- Li2NiNpO6 [P1, no. 1], 237Np Mössbauer spectroscopy: r2SCAN isomer shift against NpAl2 (Np) -82 mm/s
- Mg3Au4Ga7 [C2/m]: r2SCAN permittivity at 633 nm (ε1) -21, permittivity at 633 nm (ε2) 29
- C12H14N2O2 [P-1, no. 2]: r2SCAN+rVV10 electron density of states mass 8.7 m_e, effective density of conduction states at 300 K 6.4e+20 per cm³, distance to the next conduction band 0.06 eV, hole mass 6.1 m_e, hole density of states mass 9.7 m_e, effective density of valence states at 300 K 7.5e+20 per cm³
- Ca5Ge3H [I4/mcm, no. 140]: r2SCAN log moment slope with log volume 0.37, hydrostatic bulk modulus 45.3 GPa
- KIO2Cl2 [Cmcm, no. 63]: r2SCAN+rVV10 field gradient Vzz (O) 15.7 ×10²¹ V/m², field gradient's asymmetry (O) 0.07, quadrupole coupling size (O) 9.74 MHz, highest NQR line (O) 2.92 MHz
- ordered CsK0.5Na0.5S [Ibam, no. 72]: r2SCAN+rVV10 nearest neighbours (Na–S) 2.86 Å, nearest neighbours (K–S) 3.08 Å, nearest neighbours (Cs–S) 3.46 Å
- NaLiUF6 [P4_2nm, no. 102]: r2SCAN+U other spins edge below the valence band top 3.82 eV, other spins edge above the conduction band bottom 0.65 eV
- K3CdF6 [P2_1/c, no. 14]: HSE06 calculated least direct gap 0.62 eV
- Na2CeSnBr8 [P2/m, no. 10]: r2SCAN+rVV10 net moment 0.07 μB/atom
- Sr2RhPtZn [Imm2, no. 44]: r2SCAN interband ε2 (3 eV) 9.2, interband ε2 (5 eV) 4.4
- CdGaON [Pca2_1, no. 29]: HSE06 calculated band gap 1.65 eV
- Hf2Ru5B4 [Pbam, no. 55]: r2SCAN states at the Fermi level 0.41 per eV per atom
- V7Ge [Pm-3, no. 200]: r2SCAN field gradient Vzz (Ge) 0.00 ×10²¹ V/m²
- Co3ZnGa2 [P4/mmm]: r2SCAN energy of formation -0.11 eV/atom
- KBa3NbO6 [R-3c, no. 167]: r2SCAN shifted to the HSE06 gap onset of direct absorption at 1 per μm 4.87 eV, calculated onset above band gap 0.11 eV, onset of direct absorption at 10 per μm 5.03 eV, direct absorption at 589 nm 0.00 per μm, efficiency of an ideal solar cell 0.5 μm thick by direct absorption 0.0 %
- Sr3MgZn8 [R3m, no. 160]: r2SCAN resistivity times mean free path along worst axis 19.1 ×10⁻¹⁶ Ω m²
- Ca3Pd4Sb4 [Immm, no. 71]: r2SCAN field gradient Vzz (Pd) -3.71 ×10²¹ V/m², field gradient's asymmetry (Pd) 0.03, quadrupole coupling size (Pd) 59.1 MHz, highest NQR line (Pd) 17.7 MHz
- La2Pd2Zn3 [C2/m, no. 12]: r2SCAN colour CIELAB (L*) 82, colour CIELAB (a*) -4, colour CIELAB (b*) 7, colour CIELAB (C*) 8
- FrCmSe4 [P4/nbm, no. 125]: r2SCAN+rVV10 energy of formation -1.30 eV/atom
- Sc5Rh2Al4 [Pbam, no. 55]: r2SCAN nearest neighbours (Sc–Rh) 2.62 Å, nearest neighbours (Rh–Al) 2.70 Å, nearest neighbours (Sc–Al) 2.96 Å
- ScMn4Si2 [Cmmm, no. 65]: r2SCAN plasma frequency 2.13 eV, rms Fermi velocity 2.71 ×10⁵ m/s, resistivity times mean free path 31.3 ×10⁻¹⁶ Ω m², lowest plasma frequency 0.89 eV, highest plasma frequency 2.74 eV, resistivity times mean free path along best axis 18.6 ×10⁻¹⁶ Ω m²
- Ba2Si5N8 [Pmn2_1, no. 31]: r2SCAN electron density of states mass 2.4 m_e, effective density of conduction states at 300 K 9.6e+19 per cm³, distance to the next conduction band 0.17 eV, hole mass 2.1 m_e, hole density of states mass 5.3 m_e, effective density of valence states at 300 K 3.1e+20 per cm³
- Ba2FeO3F [P4/nmm, no. 129]: r2SCAN+U distance to the next valence band of its spin 0.00 eV
- Ta3GaC [Cmcm]: r2SCAN elastic constant (C44) 123 GPa, elastic constant (C55) 131 GPa, elastic constant (C66) 171 GPa
- Cs2Rh2NpS6 [C2/m, no. 12]: r2SCAN+rVV10 net moment 0.00 μB/atom
- C5H9N2O8Yb [C222_1, no. 20]: r2SCAN+rVV10 hole mass (along c) 35 m_e
- FeNb2Se4 [C2/m, no. 12]: r2SCAN log moment slope with log volume 0.39, hydrostatic bulk modulus 79.7 GPa
- Cs6AuH2Br3 [C2/m, no. 12]: r2SCAN+rVV10 electron mass (at 2° from c) 0.45 m_e, electron mass (along b) 0.51 m_e, electron mass (at 2° from the normal to the bc plane) 1.1 m_e
- AgHg2GaF8 [C2/m]: r2SCAN mean Bader charge (Ag) 0.82 e, mean Bader charge (Hg) 1.36 e, mean Bader charge (Ga) 2.20 e, mean Bader charge (F) -0.72 e
- PtGa2I6Cl2 [C2/m, no. 12]: r2SCAN+rVV10 mean Bader basin volume (Pt) 23.4 Å³, mean Bader basin volume (Ga) 14.2 Å³, mean Bader basin volume (I) 44.5 Å³, mean Bader basin volume (Cl) 35.6 Å³
- scheelite-type BaMoO4 [I41/a]: r2SCAN distance to the next valence band 0.00 eV
- Mn5Ru3 [Pmmm]: r2SCAN states at the Fermi level 0.61 per eV per atom